When SiH₄* on Mo(321) at an acac precoverage of 1.8 nm⁻² (1.67 nm² cell, acac: acetylacetonate) is calculated with rev-vdW-DF2 (remark: this method missed its lab check on clean surfaces; an adsorbed state may be short-lived; it may split as it lands; the layer has a lower arrangement that the search missed), the adsorption energy ΔE_ads (exothermic negative) is -1.70 eV. We ran ωB97M-V//r2SCAN+rVV10 on SiH3(NMe2) adsorbed on α-cristobalite SiO2(101) with 4.9 NH2 per nm² (non-dissociative adsorption, θ = 0.61 nm⁻²) (remark: not checked against measurements; the surface is metastable, as it has a lower form) and found that its adsorbate binding energy Eb (more negative = stronger binding) is -0.54 eV. We ran RPBE-D3//r2SCAN+rVV10 on GaEt3 adsorbed on bare GaAs(110) (coverage 0.74 per nm², intact) (remark: the same calculation in r2SCAN+rVV10 missed its lab check; at best metastable, as a reacted form is lower in r2SCAN+rVV10) and found that its adsorbate binding energy Eb (more negative = stronger binding) is -0.99 eV. When CH₂CHCH₂-precovered Ir(211) (1.8 CH₂CHCH₂ per nm²) with adsorbed O₃ (simulation cell of 1.09 nm² in the surface plane) is calculated with RPBE//rev-vdW-DF2 (remark: the same calculation in rev-vdW-DF2 missed its lab check on clean surfaces; a stray imaginary mode, so a lower structure may lie near; an adsorbed state may be short-lived; it may split as it lands), the adsorption energy ΔE_ads (exothermic negative) is -2.78 eV. We ran HSE06-D3//r2SCAN+rVV10 on Ta(NtBu)(NEt2)3 adsorbed on Si(111), with one CH3 on each top Si atom (non-dissociative adsorption, θ = 0.65 nm⁻²) (remark: not checked against measurements) and found that its adsorbate binding energy Eb (more negative = stronger binding) is -0.84 eV. We ran optB88-vdW//rev-vdW-DF2 on Co(EtCp)2 adsorbed on Si-terminated CoSi2(111) precovered with 4.0 CH3 per nm² (1.49 nm² cell) (remark: the same calculation in rev-vdW-DF2 missed its lab check on clean surfaces; includes a transfer of charge that depends on the cell, and is probably overstated) and found that its adsorption energy ΔE_ads (exothermic negative) is -1.52 eV and its ΔΔE_ads vs. clean surface (positive = weaker binding) is 0.42 eV. We ran rev-vdW-DF2 on (CH₃)₃CNH₂* on Rh(111) at an acac precoverage of 1.9 nm⁻² (1.57 nm² cell, acac: acetylacetonate) (remark: this method missed its lab check on clean surfaces) and found that its adsorption energy ΔE_ads (exothermic negative) is -1.39 eV. When H2O adsorbed on Ru(0001) precovered with 1.9 (MeCp) per nm² (1.59 nm² cell) is calculated with rev-vdW-DF2 (remark: this method missed its lab check on clean surfaces), the adsorption energy ΔE_ads (exothermic negative) is -0.53 eV.